{"compound": "Rb₂PN₅", "space_group": "Fmmm", "method": "DFT-PBEsol", "remark": "doubtful", "hole mass (harmonic mean over directions) [m_e]": 2.326}
{"compound": "Mg3Cd2ZnTe6", "space_group": "P3m1", "method": "DFT (r2SCAN)", "hole mass (harmonic mean over directions) [m_e]": 0.396}
{"compound": "CdSrBaSb₂", "space_group": "Cm", "method": "DFT (r2SCAN)", "hole mass (harmonic mean over directions) [m_e]": 0.270, "highest zone-centre vibration of the computed cell [cm⁻¹]": 141.2, "energy of mixing from Ba2CdSb2 and Sr2CdSb2 in the Cmc21 structure [meV/atom]": 5.379}
{"compound": "NbLa₂LiO₆", "space_group": "P2₁/c", "method": "mTASK", "remark": "doubtful", "hole mass (harmonic mean over directions) [m_e]": 2.248}
{"compound": "SnLu₂MgO₆", "space_group": "R3̄", "method": "OFR2", "remark": "doubtful", "hole mass (harmonic mean over directions) [m_e]": 1.996}
{"compound": "ordered Mg₀.₈Zn₀.₂S₀.₈Te₀.₂", "space_group": "I4̄", "method": "DFT-PBEsol", "remark": "doubtful", "hole mass (harmonic mean over directions) [m_e]": 0.672}
{"compound": "Cs2NaInI4", "space_group": "P2/m", "method": "mBEEF", "remark": "doubtful", "hole mass (harmonic mean over directions) [m_e]": 1.202}
{"compound": "CuAgHgSiTe4", "space_group": "I-4", "method": "HSE12", "hole mass (harmonic mean over directions) [m_e]": 0.211, "energy of mixing from Cu2HgSiTe4 and Ag2HgSiTe4 in the I-42m structure [meV/atom]": 2.053}
{"compound": "MgCaSrP₂", "space_group": "Cmc2₁", "method": "DFT-PBEsol", "hole mass (harmonic mean over directions) [m_e]": 0.433, "shear modulus (Hill average) [GPa]": 32.00, "Young's modulus (Hill average) [GPa]": 78.57, "Poisson's ratio (Hill average)": 0.228, "longitudinal speed of sound in a polycrystal [km/s]": 5.557, "transverse speed of sound in a polycrystal [km/s]": 3.300}
{"compound": "MgSr₇Si₄", "space_group": "P4̄3m", "method": "DFT-PBEsol", "remark": "doubtful: the gap is so narrow that the bands may be inverted", "hole mass (harmonic mean over directions) [m_e]": 0.650}
{"compound": "WMo2SSe5", "space_group": "Cm", "method": "r2SCAN+rVV10+SOC", "hole mass (harmonic mean over directions) [m_e]": 0.844}
{"compound": "ordered ZnS₀.₅Se₀.₂₅Te₀.₂₅", "space_group": "Pm", "method": "DFT-PBEsol", "hole mass (harmonic mean over directions) [m_e]": 0.302, "shear modulus (Hill average) [GPa]": 28.95, "Young's modulus (Hill average) [GPa]": 75.75, "Poisson's ratio (Hill average)": 0.308, "longitudinal speed of sound in a polycrystal [km/s]": 4.561}
{"compound": "ScCsTe₂", "space_group": "P6₃/mmc", "method": "DFT-PBEsol", "hole mass (harmonic mean over directions) [m_e]": 0.327, "shear modulus (Hill average) [GPa]": 18.48, "Young's modulus (Hill average) [GPa]": 46.50, "elastic constant C11 [GPa]": 51.19, "elastic constant C12 [GPa]": 19.93}
{"compound": "ZnLiCsO₂", "space_group": "I4̄m2", "method": "DFT (r2SCAN)", "remark": "doubtful", "hole mass (harmonic mean over directions) [m_e]": 2.626}
{"compound": "Ge3S5Se", "space_group": "Cm", "method": "r2SCAN+D3(BJ)", "remark": "doubtful", "hole mass (harmonic mean over directions) [m_e]": 0.492}
{"compound": "Bi₂Ca₃Se₆", "space_group": "R3̄m", "method": "mTASK", "hole mass (harmonic mean over directions) [m_e]": 0.689}
{"compound": "PGaO2S", "space_group": "P4mm", "method": "r2SCAN+D3(BJ)", "hole mass (harmonic mean over directions) [m_e]": 0.532}
{"compound": "SnPb2SiO8", "space_group": "Cmmm", "method": "DFT (r2SCAN)", "remark": "doubtful: the gap is so narrow that the bands may be inverted", "hole mass (harmonic mean over directions) [m_e]": 1.773}
{"compound": "HfPt2O6", "space_group": "P-31m", "method": "AM05+U", "remark": "doubtful", "hole mass (harmonic mean over directions) [m_e]": 2.245}
{"compound": "Be₃CdSe₃Te", "space_group": "R3m", "method": "DFT (r2SCAN)", "hole mass (harmonic mean over directions) [m_e]": 0.407}
{"compound": "Sc₂Sr₂O₅", "space_group": "C2/m", "method": "DFT-PBEsol", "hole mass (harmonic mean over directions) [m_e]": 1.505, "shear modulus (Hill average) [GPa]": 58.58, "Young's modulus (Hill average) [GPa]": 152.9, "Poisson's ratio (Hill average)": 0.305, "longitudinal speed of sound in a polycrystal [km/s]": 6.713}
{"compound": "CdSiF6", "space_group": "Fm-3m", "method": "DFT (LDA)", "remark": "doubtful", "hole mass (harmonic mean over directions) [m_e]": 3.617}
{"compound": "Y2Se2Te", "space_group": "P-3m1", "method": "DFT (LDA)", "hole mass (harmonic mean over directions) [m_e]": 0.264}
{"compound": "Al₂Ga₄As₅P", "space_group": "Cm", "method": "optPBE-vdW", "hole mass (harmonic mean over directions) [m_e]": 0.144, "energy of mixing from Ga2AlP3 and Ga2AlAs3 in the Cmc21 structure [meV/atom]": 8.721}